First-principles data

* rhombohedral ZnInGaO4 (R3m), As incorporated on the Ga sublattice, ordered cell, neutral defect density 1e20 cm⁻³: HSE06 (partly with r2SCAN force constants) + T-matrix and Boltzmann transport (remark: the same calculation in r2SCAN missed its lab check; the real, disordered material conducts heat much less well) ⟨τ_ph-def⁻¹⟩ at 0.5 THz (mass difference only) 3e-05 ns⁻¹, ⟨τ_ph-def⁻¹⟩ at 1 THz (mass difference only) 0.00047 ns⁻¹, ⟨τ_ph-def⁻¹⟩ at 1.5 THz (mass difference only) 0.0025 ns⁻¹, ⟨τ_ph-def⁻¹⟩ at 2 THz (mass difference only) 0.0077 ns⁻¹, ⟨τ_ph-def⁻¹⟩ at 3 THz (mass difference only) 0.013 ns⁻¹, ⟨τ_ph-def⁻¹⟩ at 4 THz (mass difference only) 0.13 ns⁻¹
* gas-phase dissociation TeH(OMe) → TeH + OCH3: ωB97M-V//ωB97X-D3(BJ) (remark: not checked against measurements) bond cleavage energy at 0 K 1.92 eV
* gas-phase reaction TaF5(thf) → TaF5 + THF, thf: tetrahydrofuran: PBE0-D3(BJ) (remark: not checked against measurements) enthalpy of bond dissociation at 298 K 112.0 kJ mol⁻¹, ΔS(298 K, 1 bar) for the reaction 166 J/(mol K)
* CH2CCHCC on the Al/Rh-terminated (110) surface of RhAl: rev-vdW-DF2 shortest adsorbate-to-substrate C–Al bond distance 1.99 Å, shortest adsorbate-to-substrate C–Rh bond distance 2.11 Å, longest C–C bond in the adsorbed species 1.47 Å, r_max(C–H), adsorbate-internal bonds 1.10 Å
* gaseous AlMe(nBu), name: butyl(methyl)aluminium: PBE0-D3(BJ)//ωB97X-D3(BJ) IP_ad 5.66 eV
* the gas-phase dissociative ionization e⁻ + TiCl4(PMe3) → TiCl3(PMe3) + Cl⁺ + 2 e⁻: r2SCAN-D4//ωB97X-D3(BJ) (remark: not checked against measurements) thermodynamic energy threshold E_thr at 0 K 16.61 eV
* gas-phase dissociative ionization e⁻ + InMe2I → InMeI⁺ + CH3 + 2 e⁻: ωB97M-V//ωB97X-D3(BJ) (remark: not checked against measurements) thermodynamic energy threshold E_thr at 0 K 9.32 eV
* 4H-SiC, N–O defect pair (N_C–O_i), 4H polytype, charge 0, spin 1/2, on the quasi-cubic site of C, about Cs symmetry, nucleus: Si with 1 O at 1.62 Å, 2 C at 1.85 Å and 1 N at 1.95 Å, with the most spin: DD-PBE0 on HSE06 geometries (remark: this charge is never the stable one) N↑ − N↓ in the atom's Voronoi cell 0.270 electrons
* cubic Ag (Fm-3m), (111) fault at 50% of the 1/6[11-2] shear displacement, short repeat cell: r²SCAN (remark: not checked against measurements) generalised stacking fault energy (GSFE) 101 mJ/m²
* gas-phase reaction Se(OH) → Se + OH: PBE0-D3(BJ) (remark: not checked against measurements) enthalpy of bond dissociation at 298 K 274.5 kJ mol⁻¹, ΔS(298 K, 1 bar) for the reaction 108 J/(mol K)
* GaMe3 adsorbed on amorphous Al2O3 with 7.2 OH per nm², coverage 0.90 × 10¹⁴ cm⁻², molecular state: r2SCAN+rVV10 (remark: not checked against measurements; one small patch, and a learned potential made the glass; the surface is metastable, as it has a lower form; a bond of the surface opens) E_ads (negative for stable adsorption) -1.35 eV
* amorphous In-Ga-Zn oxide (In:Ga:Zn = 4:2:3), In atom (bonded to 5 O; 3.27 Å from the defect) at an O vacancy holding one H (charge +1; as H on metal; the missing O was bonded to 1 In, 1 Ga and 1 Zn; nearest metals Ga at 2.0 Å, Zn at 2.0 Å, In at 2.2 Å, In at 3.2 Å and In at 3.3 Å): HSE06 on r2SCAN geometries (remark: such values missed their lab check, which had only other elements; a learned potential made the glass; includes a lasting rearrangement of the glass) C_Q (e²qQ/h) of ¹¹⁵In -220 MHz
* tetragonal PbTiO3 (P4mm), Na on Ti's site: DD-RSH-CAM (remark: a charge may not be stable) emission linewidth at 300 K for electron capture by the -2 charge state 0.63 eV
* gaseous V(vinyl)Cl3, name: trichloro(vinyl)vanadium: B2GP-PLYP-D3(BJ)//ωB97X-D3(BJ) (remark: not checked against measurements; spin-contaminated) vertical electron detachment energy of the anion 3.83 eV
* amorphous SiO2 with 4.1 OH per nm², Ga atom (bonded to 3 Cl, and to O of the surface) of intact adsorbed GaCl3, coverage 0.69 per nm²: r2SCAN on r2SCAN+rVV10 geometries (remark: one small patch, and a learned potential made the glass; the surface is metastable, as it has a lower form) ground-state QTAIM charge of Ga 1.67 e, net Bader charge of the core-ionized gallium atom, core-hole charge included 1.99 e, Bader electrons gained by the adsorbate upon core-hole creation (overestimates the charge transfer) 0.13
* 2L α-In2Se3 (AcBbA/BcCaB, tetrahedral sides inward), 8 GPa out-of-plane compression, bottom-to-top site notation, anions capitalized: rev-vdW-DF2 with spin-orbit coupling (remark: not checked against measurements; a layer's own planes slip at some shifts, so it may keep its form only by symmetry; the stacking is a saddle in r2SCAN+rVV10 once the layers' own planes may shear) top of the valence band at 0.39 of the distance from Γ to M referred to the vacuum level above -6.605 eV, share of the VBM partial charge density in layer 1 from the bottom 15 %, share of the VBM partial charge density in layer 2 from the bottom 85 %, conduction band minimum at Γ relative to the top vacuum level -6.079 eV, layer 1 character of the conduction-band minimum (bottom layer = 1) 41 %, layer 2 character of the conduction-band minimum (bottom layer = 1) 59 %
* HCOOH(ads) → COOH(ads) + H(ads) on the Cu(111) surface: harmonic transition-state theory on optB88-vdW//rev-vdW-DF2 (remark: the same calculation in rev-vdW-DF2 missed its lab check on barriers) log10 of the rate constant of the forward reaction in s⁻¹ at 200 °C 0.7, log10 of the rate constant of the forward reaction in s⁻¹ at 300 °C 2.7, log10 of the rate constant of the forward reaction in s⁻¹ at 400 °C 4.2, lg(k_rev/s⁻¹) at 300 °C, site-normalised, unit coverages 6.4, log10 of the reaction probability per gas-surface collision at 300 °C -9.4
* amorphous mixed oxide of indium, gallium and zinc in the atomic proportions 2:2:1, In atom (bonded to 5 O; 3.30 Å from the defect) at interstitial H (charge -1; as H on metal; nearest metals Ga at 1.8 Å, In at 1.9 Å, Ga at 2.8 Å, In at 3.1 Å and In at 3.3 Å): LAK on r2SCAN geometries (remark: such values missed their lab check, which had only other elements; a learned potential made the glass; usually not the lowest form at this charge) C_Q (e²qQ/h) of ¹¹⁵In 248 MHz
* free pair of neutral lithium and vanadium atoms, lowest electronic state found, interaction energy divided by the bare nuclear Coulomb repulsion: scalar-relativistic r2SCAN (remark: not checked against measurements; r2SCAN's free V atom has a configuration that isn't the lowest in CCSD(T)) V(r)/[Z₁Z₂e²/(4πε₀r)] at a separation of 0.5 Å 0.0930, V(r)/[Z₁Z₂e²/(4πε₀r)] at a separation of 0.6 Å 0.0672, V(r)/[Z₁Z₂e²/(4πε₀r)] at a separation of 0.7 Å 0.0492, V(r)/[Z₁Z₂e²/(4πε₀r)] at a separation of 0.8 Å 0.0355, V(r)/[Z₁Z₂e²/(4πε₀r)] at a separation of 0.9 Å 0.0252, V(r)/[Z₁Z₂e²/(4πε₀r)] at a separation of 1 Å 0.0180
* cubic Ir (Fm-3m), Ru diffusing by the vacancy mechanism, replacing iridium, with an iridium-site vacancy as its partner: PBEsol on r2SCAN geometries magnetic moment of Ru at the transition state 0.0 μ_B
* a-Ga-Zn-O (cation ratio Ga:Zn = 1:5), O atom (neighbours Ga at 1.84 Å (which has 3 O), Ga at 1.87 Å (4 O), Zn at 1.97 Å (4 O); 3.18 Å from the defect) at an O vacancy holding one H (charge 0; as H on metal; the missing O was bonded to 1 Ga and 2 Zn; nearest metals Zn at 1.8 Å, Zn at 2.1 Å, Zn at 2.7 Å, Zn at 2.8 Å and Ga at 2.8 Å): r²SCAN (remark: a learned potential made the glass; the structure isn't a minimum in HSE06; this form is never the stable one in HSE06) l = 0 component of the spin population in the atom's PAW augmentation sphere 0.007 electrons, p-projected spin density integrated over the atomic PAW sphere 0.082 electrons
* 2H-WSe2 (P6_3/mmc), Ni in an interstitial position: HSE (remark: a lower state may be missing; this method missed its lab check on levels) emission linewidth at 300 K for electron capture by the +1 charge state 0.23 eV
* clean Si(001)-2×1, calculated in a cell of four dimers, reaction SiH2Cl2(g) → SiHCl2* + H* (dissociative adsorption) at the two atoms of one dimer (bare Si and bare Si), 1.18 nm² cell: transition-state theory on HSE06-D3(BJ)//r2SCAN+rVV10 (remark: r2SCAN+rVV10 missed its lab check on barriers; a barrierless path may exist) log k (base 10, s⁻¹) referenced to the adsorbed state, T = 800 °C 10.9, log k (base 10, s⁻¹) referenced to the adsorbed state, T = 1000 °C 11.2
* the gas-phase reaction GaMe3(PH3) → GaMe3 + PH3: PBE0-D3(BJ) (remark: this method missed its lab check) enthalpy of bond dissociation at 298 K 33.2 kJ mol⁻¹, ΔS(298 K, 1 bar) for the reaction 138 J/(mol K)